Calculations on the (001) face of TiNiP (titanium nickel phosphide) (Pnma) (10.3 Å film) with DFT-r2SCAN yield an E_surf of 2.33 J/m2. With rSCAN, we obtain for the (100) face of SnPtO4 (tin platinum oxide) (Cmmm) (6.5 Å film) (remark: doubtful: it includes the strain energy of another functional's geometry) an E_surf of 1.46 J/m2. With MS1, we obtain for the (100) face of Ni2Si (dinickel silicide) (P4/nmm) (5.1 Å film) (remark: doubtful: it includes the strain energy of another functional's geometry) an E_surf of 2.12 J/m2. With DFT-HSE06, we obtain for an AgTeSe4(110) slab (P2/c) (11.9 Å film) (remark: doubtful: it includes the strain energy of another functional's geometry) an E_surf of 0.01 J/m2. Calculations on the (110) face of Th-Ni-Pb compound ThNiPb (F-43m) (11.6 Å film) with DFT-r2SCAN yield an E_surf of 1.37 J/m2. With PET-OMat-S (machine-learned potential), we obtain for the (10-10) face of Ni-Al compound NiAl6 (R-3) (10.5 Å film) an E_surf of 0.87 J/m2. With DFT-HSE06, we obtain for an Al2GaP2Sb(010) slab (Cm) (4.0 Å film) an E_surf of 0.58 J/m2. With DFT-r2SCAN, we obtain for the (10-11) face of TaNiSi (tantalum nickel silicide) (R-3m) (13.2 Å film) an E_surf of 2.37 J/m2.